At the HSE06 hybrid DFT level, a Bi-for-Si substitution (BiSi) in zinc-blende Ge₀.₅Si₀.₅ (ordered cell, defect charge +1) (remark: from a small supercell, whose images affect the defect strongly) shows a Bi–Ge distance to the 4 nearest Ge neighbors of 2.66 Å and a Bi–Ge bond-stretching force constant (4 nearest Ge neighbours) of 7.2 eV/Å².